formula & space group & case & method & result \\
\hline
MoPt3 & Pm-3m & - & PBEsol & density of states within about 0.2 eV of the Fermi level 1.129 states/eV per atom; mean Fermi velocity 3.011 10⁵ m/s; spin polarisation near the Fermi level 14.73 %; shear modulus (Hill average) 111.3 GPa; Young's modulus (Hill average) 294.6 GPa; elastic constant C11 387.1 GPa \\
C8H6S2 & P21/c & +2.4% shear strain between [001] and [010] & r²SCAN+D3(BJ) & energy relative to the unstrained cell 0.132 meV/atom; shear stress 0.155 GPa \\